compound & space group & measured & method & remark & ΔH_f [eV per atom] \\
\hline
PrHI2 & P6_3/mmc & - & SCAN+rVV10 & doubtful: it includes the strain energy of another functional's geometry & -1.61 \\
ScTiSnN & P-3m1 & - & r2SCAN & - & -1.29 \\
SnPtSe4 & P2/m & - & LDA & - & -0.19 \\
KBa2SbO & P4/mmm & - & BLYP+D3 & - & -1.79 \\
CdHg3Se3Te & Cm & - & LAK & doubtful: it includes the strain energy of another functional's geometry & -0.19 \\
NiS & Fm-3m & NiS (millerite, R3m): formation enthalpy -82 kJ/mol (298.15 K) & BLYP & - & -0.16 \\
NiCu & Pm-3m & - & PBEsol & - & 0.09 \\
V2MoRu & P4/mmm & - & PET-OMAD-S (machine-learned potential) & - & -0.26 \\
In2PbCl2Br2 & C2/m & - & LDA & doubtful: it includes the strain energy of another functional's geometry & -0.95 \\
LaScAl2 & Fm-3m & - & TPSS & - & -0.35 \\
ordered NbAs0.5P0.5 & Imm2 & - & r2SCAN & - & -0.95 \\
Na2SbInTe4 & P2/m & - & PBEsol & - & -0.48 \\